formula & symmetry & system & functional & remark & result \\
\hline
MoS$_{6}$W & Amm2, #38 & under biaxial strain of +4.5% in the (001) plane, other dimensions fixed & rVV10 & doubtful & D(E) averaged from about 0.2 eV below to about 0.2 eV above E$_{F}$ 0.278 states/eV per atom \\
Hf$_{2}$NbSi$_{4}$Ti & Pmmm, #47 & +2.4% shear deformation between [010] and [001] & DFT (PBEsol) & - & D(E) averaged from about 0.2 eV below to about 0.2 eV above E$_{F}$ 0.523 states/eV per atom; strain energy per atom 0.170 meV per atom; τ$_{shear}$ 0.203 GPa \\
CoPb3S4 & Cmmm & - & DFT (PBE) & not the ground state & D(E) averaged from about 0.2 eV below to about 0.2 eV above E$_{F}$ 0.542 states/eV per atom; degree of spin polarisation around E$_{F}$ -73.42 %; maximum spin magnetic moment on a single atom 2.102 μ_B \\
CoNiRu$_{2}$ & P3m1, #156 & - & DFT-LDA & - & D(E) averaged from about 0.2 eV below to about 0.2 eV above E$_{F}$ 1.240 states/eV per atom; average Fermi velocity 3.040 10⁵ m/s; degree of spin polarisation around E$_{F}$ -15.16 %; maximum spin magnetic moment on a single atom 1.283 μ_B \\
C$_{2}$Mo$_{3}$P & R32, #155 & -1% (0001) biaxial strain & revPBE & - & D(E) averaged from about 0.2 eV below to about 0.2 eV above E$_{F}$ 0.295 states/eV per atom \\
Mo$_{2}$W$_{5}$ & Fmmm, #69 & uniaxial [010] strain of +3.6%, laterally clamped & vdW-DF2 & - & D(E) averaged from about 0.2 eV below to about 0.2 eV above E$_{F}$ 0.570 states/eV per atom \\
GeMoSi & P4/mmm, #123 & under biaxial strain of +1.5% in the (001) plane, other dimensions fixed & DFT (PBE) & - & D(E) averaged from about 0.2 eV below to about 0.2 eV above E$_{F}$ 0.157 states/eV per atom; strain energy per atom 8.454 meV per atom; average in-plane normal stress (+ tensile, − compressive) 6.217 GPa \\
TaNbN2 & Pmma & +1% uniaxial strain along [010], other dimensions held & PW91 & - & D(E) averaged from about 0.2 eV below to about 0.2 eV above E$_{F}$ 0.185 states/eV per atom \\